[r²SCAN] GaNi2Si3 (Pn-3m): theoretical density = 5.65 g cm⁻³, formation energy ΔEcp relative to the most competing phases = 10 meV/atom, cohesive energy = 4.72 eV/atom, Fermi-level density of states = 0.17 per eV per atom